Relaxed structures from a DFT study of a Ga vacancy near the interface of pseudomorphic In0.5Ga0.5As on InP(001)

They can include metastable forms and reference structures, such as a clean host or a free molecule. Learned potentials proposed many of the starting structures, and made any amorphous part.

A periodic cell (As112Ga47In144P80, charge -1), relaxed in HSE06:
383
Lattice="11.8138 11.8138 0 -11.8138 11.8138 0 0 0 35.5036" pbc="T T T"
As -1.536 1.569 0.748
As 1.535 4.34 0.748
As -7.443 7.475 0.749
As -1.536 7.475 0.748
As 4.372 7.476 0.748
As -4.372 10.246 0.748
As 1.535 10.246 0.749
As 7.442 10.246 0.748
As -7.442 13.382 0.748
As -1.534 13.382 0.748
As 4.371 13.383 0.749
As -4.372 16.152 0.748
As 1.535 16.153 0.749
As 7.441 16.154 0.748
As -1.536 19.289 0.748
As 1.534 22.06 0.748
In -0.001 0 2.186
Ga -2.954 2.955 2.234
Ga 2.953 2.954 2.234
In -5.908 5.907 2.186
In 0 5.909 2.185
In 5.907 5.907 2.186
Ga -2.954 8.861 2.234
Ga 2.955 8.862 2.234
Ga 8.86 8.861 2.235
In -5.908 11.813 2.185
In 0.001 11.815 2.186
In 5.907 11.815 2.185
Ga -2.954 14.766 2.234
Ga 2.953 14.768 2.236
In -0.001 17.72 2.185
Ga 2.951 20.674 2.234
As -1.598 4.456 3.677
As 4.31 4.453 3.677
As -4.315 7.365 3.678
As 1.599 7.362 3.677
As -7.507 10.36 3.677
As -1.593 10.357 3.678
As 4.312 10.361 3.678
As 10.215 10.361 3.679
As -10.218 13.269 3.677
As -4.31 13.266 3.677
As 1.598 13.268 3.681
As 7.504 13.269 3.678
As -1.598 16.266 3.678
As 4.308 16.268 3.681
As -4.309 19.174 3.679
As 1.594 19.175 3.678
In 0 2.956 5.127
In -5.916 8.859 5.133
In 0.009 8.863 5.133
In 5.91 8.862 5.13
In -5.908 14.765 5.127
In -0.002 14.767 5.129
In 5.908 14.768 5.129
In -0.003 20.674 5.13
Ga -2.952 5.915 5.165
Ga 2.955 5.908 5.169
Ga -8.863 11.814 5.169
Ga -2.956 11.806 5.165
Ga 2.957 11.814 5.172
Ga 8.86 11.816 5.171
Ga -2.954 17.719 5.171
Ga 2.949 17.721 5.172
As -4.326 4.437 6.61
As 1.586 4.424 6.615
As -1.58 7.394 6.616
As 4.327 7.389 6.617
As -10.235 10.332 6.617
As -4.328 10.328 6.616
As 1.6 10.327 6.626
As 7.494 10.33 6.619
As -7.493 13.297 6.615
As -1.581 13.285 6.61
As 4.326 13.297 6.621
As 10.229 13.303 6.616
As -4.323 16.232 6.616
As 1.58 16.238 6.621
As -1.587 19.206 6.619
As 4.307 19.208 6.626
In -0.002 0.004 8.092
Ga -2.948 2.976 8.078
Ga 2.953 2.954 8.091
In -5.913 5.913 8.091
In 0.011 5.916 8.091
Ga -2.954 8.861 8.086
Ga 2.975 8.859 8.104
Ga 8.86 8.861 8.1
In -5.919 11.806 8.091
In 0.005 11.809 8.091
In 5.915 11.814 8.097
Ga -2.96 14.745 8.078
Ga 2.953 14.768 8.09
In -5.906 17.718 8.092
In -0.008 17.721 8.097
Ga 2.931 20.677 8.104
As 7.494 13.326 9.539
As -1.588 16.21 9.539
As -1.586 4.443 9.552
As 4.318 4.425 9.556
As -4.32 7.392 9.554
As 1.609 7.384 9.563
As -7.517 10.338 9.563
As -1.587 10.33 9.554
As 4.354 10.326 9.583
As 10.211 10.356 9.558
As -10.226 13.296 9.556
As -4.322 13.279 9.552
As 1.603 13.281 9.557
As 4.303 16.254 9.557
As -4.305 19.18 9.558
As 1.553 19.209 9.583
In 0.008 2.97 11.031
Ga -2.953 5.916 11.022
Ga 2.984 5.917 11.041
In -5.92 8.861 11.028
In 0.012 8.861 11.028
Ga -8.891 11.805 11.041
Ga -2.954 11.805 11.022
Ga 2.972 11.807 11.032
Ga 8.874 11.875 11.019
In -5.916 14.751 11.031
In 0.002 14.752 11.029
In 5.904 14.784 11.029
Ga -2.968 17.66 11.02
Ga 2.934 17.729 11.032
In 5.962 8.839 11.079
In -0.056 20.696 11.079
As -4.326 4.456 12.491
As 1.598 4.451 12.492
As 4.369 7.349 12.525
As -1.578 7.378 12.491
As -4.33 10.343 12.491
As 1.602 10.338 12.495
As -10.277 10.372 12.525
As 7.528 10.422 12.477
As -7.505 13.271 12.492
As -1.582 13.265 12.491
As 4.333 13.287 12.495
As 10.255 13.308 12.501
As -4.349 16.228 12.501
As 1.573 16.248 12.495
As -1.623 19.114 12.477
As 4.304 19.197 12.495
Ga -2.956 2.962 13.934
Ga 2.953 2.954 13.944
Ga -2.954 8.861 13.938
Ga 2.995 8.862 13.937
Ga -2.951 14.76 13.934
Ga 2.953 14.768 13.947
Ga 2.911 20.674 13.937
In 0.012 5.914 13.988
In -5.92 11.807 13.988
In 0.011 11.806 13.981
In 5.938 11.832 14.007
In -0.032 17.704 14.007
In 5.895 17.73 13.981
In 11.728 11.781 14.087
In -5.822 17.755 14.087
As 9.982 10.233 15.233
As -4.076 19.303 15.233
As -1.592 4.415 15.424
As 4.318 4.403 15.42
As -4.315 7.412 15.426
As 1.621 7.411 15.423
As -7.528 10.31 15.422
As -1.593 10.309 15.426
As 4.364 10.288 15.434
As -10.226 13.319 15.42
As -4.315 13.306 15.424
As 1.612 13.298 15.43
As 7.523 13.339 15.448
As -1.617 16.196 15.448
As 4.294 16.238 15.43
As 1.542 19.247 15.434
In 6.062 8.773 16.804
Ga 8.946 11.787 16.817
Ga -3.04 17.748 16.817
In -0.156 20.763 16.804
In 0.009 2.962 16.922
Ga -2.951 5.912 16.865
Ga 2.982 5.909 16.868
In -5.923 8.865 16.911
In 0.015 8.857 16.911
Ga -8.89 11.812 16.868
Ga -2.957 11.81 16.864
Ga 2.989 11.793 16.858
In -5.917 14.76 16.922
In 0 14.754 16.912
In 5.906 14.782 16.912
Ga 2.917 17.743 16.858
As -1.53 7.296 18.348
As 4.429 7.31 18.305
As -10.337 10.411 18.305
As -4.378 10.425 18.348
As 1.551 10.425 18.344
As 7.463 10.433 18.306
As 4.38 13.201 18.346
As 1.526 16.335 18.346
As -1.557 19.102 18.307
As 4.355 19.11 18.344
As -4.375 4.535 18.352
As 1.547 4.535 18.35
As -7.455 13.187 18.35
As -1.533 13.186 18.352
As 10.279 13.217 18.351
As -4.373 16.318 18.351
In -0.002 0.005 19.937
In -2.954 2.96 19.901
In 2.953 2.954 19.903
In -5.917 5.917 19.946
In -2.954 8.861 19.9
In 2.991 8.851 19.874
In 8.86 8.861 19.87
In 0.01 11.805 19.946
In 5.928 11.793 19.92
In -2.954 14.762 19.901
In 2.953 14.768 19.893
In -5.906 17.716 19.937
In -0.022 17.742 19.92
In 2.915 20.684 19.874
In 0.007 5.91 19.95
In -5.915 11.811 19.95
P 1.469 1.498 21.402
P -1.47 4.417 21.404
P -4.441 7.409 21.402
P 1.49 7.411 21.39
P 7.381 7.406 21.391
P -7.398 10.31 21.39
P -1.467 10.313 21.402
P 4.447 10.317 21.393
P -4.437 13.304 21.404
P 1.473 13.312 21.399
P 7.376 13.308 21.393
P -7.377 16.223 21.402
P -1.47 16.227 21.393
P 4.433 16.224 21.399
P 1.46 19.218 21.393
P -1.474 22.13 21.391
In 2.961 11.811 22.846
In 8.862 11.812 22.846
In -2.956 17.723 22.846
In 2.945 17.724 22.846
In -0.001 2.954 22.891
In -2.955 5.911 22.856
In 2.956 5.907 22.854
In -5.92 8.864 22.885
In 0.012 8.858 22.885
In 5.913 8.857 22.883
In -8.864 11.814 22.854
In -2.953 11.81 22.856
In -5.906 14.767 22.891
In -0.002 14.772 22.884
In 5.908 14.764 22.884
In -0.007 20.678 22.883
P -4.427 4.437 24.346
P 1.482 4.439 24.349
P -1.477 7.38 24.346
P 4.428 7.378 24.348
P -10.336 10.343 24.348
P -4.431 10.342 24.346
P 1.487 10.346 24.347
P 7.39 10.345 24.346
P -7.39 13.283 24.349
P -1.481 13.285 24.346
P 4.426 13.283 24.347
P 10.33 13.284 24.348
P -4.423 16.252 24.348
P 1.48 16.252 24.347
P -1.484 19.19 24.346
P 4.419 19.189 24.347
In -0.002 0.001 25.818
In -2.955 2.954 25.817
In 2.953 2.954 25.819
In 0 5.907 25.82
In 5.908 5.907 25.818
In -2.954 8.861 25.816
In 2.956 8.861 25.818
In 8.86 8.861 25.817
In -5.908 11.814 25.82
In 0.002 11.815 25.816
In 5.908 11.813 25.817
In -2.953 14.768 25.817
In 2.953 14.768 25.816
In -0.002 17.722 25.817
In 5.904 17.721 25.816
In 2.95 20.675 25.818
P 1.474 1.477 27.296
P -1.477 4.431 27.296
P 4.432 4.431 27.296
P -4.432 7.383 27.293
P 1.476 7.385 27.296
P 7.383 7.384 27.296
P -7.384 10.337 27.296
P -1.476 10.338 27.293
P 4.432 10.338 27.296
P 10.337 10.337 27.296
P -4.431 13.291 27.296
P 1.476 13.291 27.295
P 7.382 13.291 27.296
P -1.476 16.244 27.296
P 4.43 16.244 27.295
P 1.474 19.197 27.296
In -0.001 2.954 28.767
In -2.955 5.908 28.767
In 2.953 5.907 28.768
In -5.907 8.86 28.766
In -0.001 8.861 28.766
In 5.907 8.861 28.767
In -8.861 11.814 28.768
In -2.953 11.814 28.767
In 2.954 11.814 28.767
In 8.86 11.814 28.768
In -5.907 14.767 28.767
In 0 14.768 28.767
In 5.906 14.768 28.767
In -2.954 17.721 28.768
In 2.953 17.721 28.767
In -0.001 20.675 28.767
P -1.483 1.484 30.244
P -4.426 4.424 30.244
P 1.481 4.424 30.244
P -7.389 7.391 30.243
P -1.483 7.391 30.243
P 4.425 7.391 30.244
P -10.332 10.33 30.244
P -4.425 10.33 30.243
P 1.481 10.331 30.243
P 7.388 10.331 30.244
P -7.389 13.298 30.244
P -1.482 13.298 30.244
P 4.425 13.298 30.244
P -4.425 16.237 30.244
P 1.481 16.237 30.244
P -1.482 19.205 30.244
In -0.001 0.001 31.698
In -2.954 2.954 31.735
In 2.953 2.954 31.735
In -5.908 5.907 31.698
In -0.001 5.908 31.698
In 5.907 5.907 31.698
In -8.86 8.861 31.735
In -2.954 8.861 31.735
In 2.953 8.861 31.735
In 8.86 8.861 31.735
In -5.907 11.814 31.698
In 0 11.814 31.698
In 5.906 11.814 31.698
In -2.953 14.768 31.735
In 2.953 14.768 31.735
In 0 17.721 31.698
P -1.471 4.452 33.194
P 4.436 4.452 33.194
P -4.437 7.363 33.194
P 1.47 7.363 33.194
P -7.378 10.358 33.194
P -1.471 10.359 33.194
P 4.436 10.359 33.194
P 10.342 10.359 33.194
P -10.344 13.27 33.194
P -4.436 13.27 33.194
P 1.471 13.27 33.194
P 7.377 13.27 33.194
P -1.471 16.265 33.194
P 4.436 16.266 33.194
P -4.436 19.177 33.194
P 1.471 19.176 33.194
In -0.001 2.954 34.647
In -5.907 8.86 34.648
In 0 8.861 34.648
In 5.907 8.861 34.647
In -5.907 14.767 34.647
In 0 14.768 34.648
In 5.906 14.768 34.648
In -0.001 20.674 34.647
In -2.954 5.907 34.693
In 2.953 5.908 34.694
In -8.861 11.814 34.694
In -2.953 11.814 34.693
In 2.953 11.815 34.694
In 8.86 11.814 34.694
In -2.954 17.721 34.694
In 2.953 17.721 34.694

A periodic cell (As112Ga47In144P80, charge -2, net moment 1 μB), relaxed in HSE06:
383
Lattice="11.8138 11.8138 0 -11.8138 11.8138 0 0 0 35.5036" pbc="T T T"
As -1.53 1.566 0.749
As 1.539 4.338 0.748
As -7.438 7.473 0.749
As -1.53 7.472 0.745
As 4.377 7.472 0.749
As -4.367 10.245 0.747
As 1.539 10.244 0.748
As 7.446 10.244 0.75
As -7.438 13.38 0.748
As -1.531 13.38 0.749
As 4.376 13.379 0.748
As -4.368 16.151 0.75
As 1.539 16.151 0.75
As 7.446 16.152 0.747
As 1.539 22.058 0.75
As -1.531 19.287 0.751
Ga -2.948 2.953 2.236
In -5.902 5.905 2.188
In 0.006 5.907 2.188
Ga -8.857 8.858 2.238
Ga -2.947 8.858 2.233
Ga 2.959 8.859 2.236
In -11.81 11.812 2.191
In -5.902 11.812 2.188
In 0.005 11.812 2.188
In 5.912 11.812 2.189
Ga -8.855 14.766 2.237
Ga -2.949 14.765 2.239
Ga 2.959 14.764 2.236
In -5.901 17.72 2.191
In 0.004 17.718 2.191
Ga -2.949 20.673 2.24
As -1.59 4.452 3.677
As 4.315 4.45 3.679
As -4.304 7.363 3.675
As 1.604 7.359 3.678
As -7.499 10.358 3.678
As -1.589 10.353 3.676
As 4.317 10.356 3.678
As 10.223 10.357 3.681
As -10.211 13.267 3.678
As -4.305 13.264 3.678
As 1.604 13.264 3.678
As 7.511 13.267 3.677
As -1.592 16.264 3.68
As 4.316 16.262 3.677
As -4.303 19.172 3.681
As 1.602 19.173 3.68
In 0.007 2.953 5.133
In -5.904 8.857 5.133
In 0.012 8.86 5.136
In 5.915 8.859 5.136
In -5.9 14.765 5.134
In 0.006 14.763 5.133
In 5.914 14.764 5.132
In 0.003 20.669 5.139
Ga -2.945 5.912 5.167
Ga 2.962 5.906 5.174
Ga -8.855 11.812 5.173
Ga -2.948 11.805 5.168
Ga 2.962 11.81 5.172
Ga 8.867 11.815 5.174
Ga -2.944 17.719 5.179
Ga 2.959 17.715 5.171
As -4.318 4.432 6.61
As 1.593 4.423 6.619
As -1.575 7.391 6.619
As 4.335 7.384 6.62
As -10.223 10.329 6.616
As -4.322 10.33 6.619
As 1.601 10.325 6.625
As 7.501 10.329 6.616
As -7.487 13.296 6.618
As -1.576 13.282 6.61
As 4.333 13.29 6.619
As 10.24 13.296 6.617
As -4.315 16.23 6.617
As 1.591 16.233 6.616
As -1.579 19.202 6.625
As 4.324 19.202 6.617
Ga -2.942 2.967 8.079
In -5.906 5.905 8.094
In 0.015 5.912 8.098
Ga -2.95 8.861 8.09
Ga 2.977 8.857 8.103
Ga 8.866 8.866 8.109
In -5.91 11.81 8.102
In 0.011 11.81 8.095
In 5.92 11.807 8.099
Ga -8.852 14.767 8.101
Ga -2.943 14.753 8.086
Ga 2.961 14.762 8.09
In -5.887 17.723 8.103
In 0.008 17.714 8.103
Ga 2.948 20.666 8.099
In 0.004 23.617 8.101
As 7.507 13.31 9.54
As -1.583 16.217 9.539
As -1.581 4.434 9.555
As 4.329 4.427 9.559
As -4.316 7.389 9.555
As 1.612 7.382 9.565
As -7.51 10.337 9.561
As -1.585 10.333 9.557
As 4.355 10.318 9.58
As 10.25 10.324 9.565
As -10.219 13.292 9.556
As -4.316 13.29 9.557
As 1.61 13.281 9.56
As 4.317 16.24 9.557
As -4.274 19.166 9.559
As 1.582 19.208 9.563
In 0.01 2.957 11.038
Ga -2.951 5.91 11.023
Ga 2.99 5.916 11.047
In -5.919 8.858 11.032
In 0.015 8.861 11.031
Ga -2.949 11.816 11.027
Ga 2.978 11.804 11.031
Ga 8.899 11.845 11.003
In 0.012 14.766 11.026
In 5.912 14.765 11.03
Ga 2.936 17.717 11.023
In 5.969 8.817 11.056
Ga -8.893 11.794 11.051
In -5.892 14.776 11.052
Ga -2.843 17.736 11.071
In -0.078 20.569 11.106
As -4.324 4.448 12.491
As 1.6 4.445 12.492
As 4.374 7.348 12.528
As -1.577 7.376 12.492
As -10.291 10.342 12.494
As -4.328 10.347 12.491
As 1.602 10.341 12.497
As 7.508 10.42 12.451
As -7.5 13.277 12.486
As -1.582 13.283 12.492
As 4.335 13.28 12.503
As 10.257 13.288 12.502
As -4.316 16.269 12.489
As 1.558 16.274 12.504
As 4.301 19.195 12.492
As -1.8 19.325 12.592
Ga -2.954 8.863 13.937
Ga 2.999 8.863 13.938
Ga -2.956 14.79 13.936
Ga 2.94 14.781 13.932
Ga 8.858 14.76 13.93
In -0.12 17.804 13.886
Ga 2.898 20.679 13.933
In 0.013 5.908 13.988
In -5.92 11.814 13.988
In 0.008 11.817 13.975
In 5.936 11.816 14.02
Ga -8.858 14.763 13.95
In 5.891 17.728 13.974
In 11.731 11.743 14.08
In -5.801 17.768 14.098
As 9.973 10.222 15.246
As -4.12 19.348 15.286
As -1.595 4.407 15.422
As 4.319 4.409 15.416
As -4.316 7.41 15.422
As 1.619 7.41 15.423
As -7.529 10.312 15.418
As -1.594 10.315 15.424
As -10.231 13.304 15.411
As -4.314 13.316 15.421
As 1.602 13.313 15.427
As -1.618 16.248 15.42
As 4.289 16.238 15.426
As 1.519 19.237 15.403
As 4.354 10.284 15.453
As 7.525 13.329 15.453
Ga 8.949 11.773 16.827
Ga -3.064 17.766 16.814
Ga 2.898 17.751 16.834
In -0.151 20.76 16.794
In 0.004 2.945 16.916
Ga -2.953 5.907 16.86
Ga 2.973 5.901 16.871
In 6.018 8.745 16.854
In -5.926 8.866 16.905
In 0.013 8.859 16.907
Ga -8.891 11.81 16.867
Ga -2.959 11.819 16.86
Ga 2.977 11.802 16.851
In -5.919 14.765 16.92
In -0.02 14.79 16.882
In 5.901 14.779 16.902
As -4.38 4.533 18.349
As 1.535 4.524 18.348
As -1.533 7.296 18.345
As 4.383 7.301 18.344
As -10.336 10.408 18.306
As -4.38 10.427 18.344
As 1.542 10.431 18.345
As 7.442 10.434 18.317
As -7.457 13.189 18.349
As -1.534 13.205 18.34
As 4.373 13.203 18.346
As 1.518 16.343 18.339
As -1.562 19.108 18.307
As 4.345 19.11 18.333
As 10.272 13.216 18.36
As -4.379 16.32 18.358
In -0.003 0.002 19.934
In -2.959 2.961 19.903
In 2.949 2.952 19.901
In 0.001 5.907 19.947
In 5.899 5.899 19.941
In -2.958 8.862 19.895
In 2.963 8.857 19.892
In 8.853 8.865 19.865
In -5.918 11.812 19.946
In -0.001 11.817 19.935
In 5.921 11.798 19.924
In -2.962 14.763 19.9
In 2.944 14.774 19.883
In -0.03 17.748 19.913
In 5.888 17.733 19.934
In 2.914 20.685 19.87
P 1.465 1.496 21.405
P -1.476 4.418 21.408
P -4.446 7.409 21.398
P 1.47 7.409 21.403
P 7.375 7.407 21.392
P -7.399 10.31 21.39
P -1.472 10.318 21.399
P 4.436 10.322 21.399
P -4.441 13.303 21.407
P 1.468 13.316 21.397
P 7.369 13.314 21.4
P -7.385 16.22 21.409
P -1.474 16.229 21.393
P 4.427 16.227 21.396
P 1.457 19.219 21.392
P -1.479 22.13 21.393
In 2.952 11.816 22.846
In 8.858 11.814 22.843
In -2.961 17.724 22.841
In 2.942 17.726 22.843
In -0.005 2.954 22.889
In -2.961 5.914 22.854
In 2.949 5.907 22.855
In -5.922 8.864 22.883
In -0.002 8.862 22.889
In 5.907 8.858 22.88
In -8.866 11.813 22.852
In -2.957 11.81 22.855
In -5.911 14.765 22.891
In -0.006 14.774 22.881
In 5.901 14.769 22.883
In -0.01 20.679 22.88
P -4.432 4.439 24.349
P 4.423 7.379 24.349
P -10.338 10.342 24.349
P -4.433 10.341 24.349
P 1.48 10.348 24.349
P 7.385 10.345 24.346
P -1.484 13.285 24.347
P 4.42 13.287 24.349
P 10.326 13.284 24.35
P -4.427 16.252 24.348
P 1.478 16.253 24.348
P -1.487 19.191 24.346
P 4.417 19.19 24.348
P 1.477 4.438 24.353
P -1.487 7.381 24.352
P -7.393 13.28 24.353
In 2.95 2.953 25.819
In -0.005 5.908 25.82
In 5.905 5.907 25.816
In -2.96 8.862 25.82
In 2.952 8.862 25.816
In 8.857 8.861 25.813
In -5.91 11.813 25.821
In -0.002 11.816 25.817
In 5.905 11.815 25.814
In 11.81 11.814 25.817
In -2.956 14.768 25.816
In 2.949 14.77 25.816
In 8.856 14.769 25.816
In -0.005 17.723 25.815
In 5.901 17.723 25.818
In 2.948 20.675 25.817
P 1.472 1.476 27.298
P -1.479 4.431 27.298
P 4.43 4.43 27.297
P -4.436 7.383 27.299
P 1.474 7.385 27.297
P 7.381 7.384 27.296
P -7.386 10.335 27.298
P -1.478 10.339 27.297
P 4.43 10.338 27.296
P 10.335 10.337 27.296
P -4.432 13.291 27.297
P 1.474 13.292 27.297
P 7.379 13.291 27.296
P -1.477 16.244 27.296
P 4.428 16.245 27.298
P 1.472 19.197 27.297
In -0.002 2.954 28.767
In -2.956 5.907 28.769
In 2.952 5.907 28.767
In -5.909 8.861 28.769
In -0.002 8.862 28.767
In 5.906 8.861 28.766
In -8.862 11.814 28.769
In -2.955 11.815 28.769
In 2.953 11.815 28.767
In 8.859 11.814 28.767
In -5.908 14.768 28.767
In -0.001 14.769 28.767
In 5.905 14.768 28.767
In -2.955 17.722 28.767
In 2.951 17.721 28.769
In -0.002 20.675 28.767
P -1.483 1.483 30.244
P 1.482 4.423 30.244
P -7.39 7.39 30.246
P -1.482 7.391 30.244
P 4.425 7.39 30.244
P -4.425 10.33 30.245
P 1.482 10.33 30.244
P 7.389 10.329 30.244
P -7.389 13.297 30.244
P -1.482 13.298 30.245
P 4.425 13.297 30.245
P -4.425 16.237 30.244
P 1.481 16.237 30.246
P 7.388 16.236 30.245
P -1.482 19.204 30.245
P 1.481 22.143 30.245
In 0 0 31.7
In -2.953 2.952 31.736
In 2.954 2.953 31.736
In -5.907 5.906 31.7
In 0.001 5.907 31.698
In 5.908 5.907 31.699
In -8.861 8.86 31.738
In -2.953 8.861 31.736
In 2.954 8.86 31.735
In 8.861 8.86 31.736
In -5.906 11.814 31.7
In 0.001 11.814 31.699
In 5.908 11.813 31.699
In -2.953 14.768 31.737
In 2.954 14.767 31.737
In 0 17.721 31.701
P -1.469 4.45 33.193
P 4.438 4.45 33.194
P -4.435 7.362 33.194
P 1.473 7.361 33.193
P -7.376 10.357 33.195
P -1.469 10.358 33.194
P 4.438 10.357 33.194
P 10.345 10.357 33.195
P -10.341 13.268 33.194
P -4.434 13.269 33.194
P 1.473 13.268 33.195
P 7.38 13.268 33.195
P -1.469 16.264 33.196
P 4.437 16.264 33.195
P -4.434 19.175 33.195
P 1.472 19.175 33.196
In 0.003 2.953 34.649
In -5.904 8.859 34.65
In 0.003 8.86 34.648
In 5.91 8.86 34.65
In -5.904 14.767 34.65
In 5.91 14.766 34.649
In -2.951 5.906 34.693
In 2.957 5.907 34.695
In -8.858 11.813 34.696
In -2.95 11.814 34.695
In 2.956 11.813 34.695
In 8.863 11.813 34.697
In 0.003 14.767 34.65
In -2.951 17.72 34.697
In 2.956 17.72 34.697
In 0.002 20.673 34.651
